First-principles data

compound & space group & functional & average volume per atom [A^3/atom] \\
\hline
triclinic SrMg$_{2}$As$_{2}$O$_{8}$ & No. 2 & r2SCAN & 13 \\
orthorhombic CuRb$_{2}$Cl$_{3}$F & No. 38 & r2SCAN+rVV10 & 27 \\
monoclinic KLiWS$_{4}$ (potassium lithium tungsten sulfide) & No. 11 & r2SCAN+rVV10 & 25 \\
monoclinic MgZrS$_{3}$ (magnesium zirconium sulfide) & No. 11 & r2SCAN & 22 \\
monoclinic Mg$_{2}$PdAu$_{8}$ intermetallic & No. 12 & r2SCAN & 17 \\
monoclinic Cs$_{2}$Au$_{2}$Cd$_{3}$ intermetallic & No. 12 & r2SCAN & 32 \\
orthorhombic BiCmRu$_{2}$O$_{7}$ & No. 74 & r2SCAN & 13 \\
rhombohedral Sb$_{2}$TeBr & No. 166 & r2SCAN+rVV10 & 34 \\
HgRuF6 & P-1 & r2SCAN & 14 \\
monoclinic Sr$_{3}$La$_{2}$Ge$_{4}$ (strontium lanthanum germanide) & No. 14 & r2SCAN & 30 \\
rhombohedral potassium hexafluororuthenate(V) & No. 166 & r2SCAN & 15 \\
trigonal LaAgSe$_{2}$O$_{8}$ & No. 164 & r2SCAN & 17 \\
cubic Y$_{2}$RuAu intermetallic & No. 225 & r2SCAN & 21 \\
monoclinic Mg$_{2}$Ir$_{2}$Zn$_{3}$ intermetallic & No. 12 & r2SCAN & 15 \\
orthorhombic Ba$_{2}$BeNpSe$_{5}$ (barium beryllium neptunium selenide) & No. 36 & r2SCAN+rVV10 & 28 \\
tetragonal Mg$_{2}$InGa intermetallic & No. 123 & r2SCAN & 21 \\